{"formula": "LaRuIn4", "case": "(001) film, about 15 Å thick (on the ordered crystal's own axes), with Al for the outermost In", "xc": "PBEsol", "average nearest-neighbor distance [Å]": 2.783, "vertical height h between the lowest and highest atoms [Å]": 12.60, "substituent–host NN distance in the slab [Å]": 2.675}
{"formula": "Y2Te3 (yttrium telluride)", "sg": "Fddd", "case": "(001) facet, slab thickness = 19.3 Å", "xc": "HSE06", "average nearest-neighbor distance [Å]": 3.021, "distance between the top and bottom atomic planes of the slab [Å]": 17.53, "minimum interatomic distance [Å]": 2.941}
{"formula": "La5RuTe4 (lanthanum ruthenium telluride)", "case": "thin film exposing the (001) face, ≈10-Å-thick layer with the outermost Ru substituted by Ti, indices in the ordered crystal's lattice basis", "xc": "PBEsol", "average nearest-neighbor distance [Å]": 3.018, "vertical height h between the lowest and highest atoms [Å]": 6.678, "substituent–host NN distance in the slab [Å]": 3.006}
{"formula": "Pd2Au3CuSn6", "sg": "P-3m1", "case": "(10-10) surface, 7.2 Å film", "xc": "r²SCAN", "average nearest-neighbor distance [Å]": 2.665, "distance between the top and bottom atomic planes of the slab [Å]": 5.769, "minimum interatomic distance [Å]": 2.619}